Computed values

Task: estimate the an optimally tuned hybrid with spin-orbit coupling result for Ba2ZnSi2O7 (C2/c, no. 15).
Answer: calculated E_gap 7.4 eV

Task: estimate the HSE06 result for BaBi2Mo4O16 (C2/c, no. 15).
Answer: calculated E_gap 3.9 eV

Q: What does HSE06 give for gamma-In2Se3?
A: The calculated E_gap is 1.9 eV.
As measured, In2Se3 (P61) has a band gap of 2.0 eV (γ, approximate).

Q: What does HSE06 give for half-Heusler LiMgSb (F-43m, no. 216)?
A: The calculated E_gap is 1.7 eV.